Simulation summary

Compound	Space group	Method	per-atom electron population of the occupied Fe(3d) states	DOS-weighted average of E − EF over occupied Fe 3d states [eV]	per-atom electron population of the occupied Ni(3d) states	DOS-weighted average of E − EF over occupied Ni 3d states [eV]	per-atom electron population of the occupied P(3p) states	DOS-weighted average of E − EF over occupied P 3p states [eV]
Ni₃Fe₃P₂	C2, #5	r2SCAN meta-GGA	6.7	-2.84	8.9	-2.40	3.9	-5.91